Computed values

| crystal | space group | method | result |
|---|---|---|---|
| Ba$_{4}$MgCd$_{3}$ | #229 | PBEsol with the coupling to phonons | linear specific heat coefficient 18.66 mJ/(mol K²) |
| Na$_{6}$CdO$_{4}$ | #137 | r2SCAN | volumetric mass density 3.30 g cm⁻³; signed distance to the hull of all other phases (positive above) -6 meV per atom; cohesive energy of the solid 3.09 eV per atom |
| CsPaO$_{3}$ | #221 | HSE06 | computed direct band gap 4.93 eV; computed band-gap energy (incl. SOC) 4.04 eV |
| RbGaH4 | F-43m | r2SCAN | V/N 17.9 Å3/atom |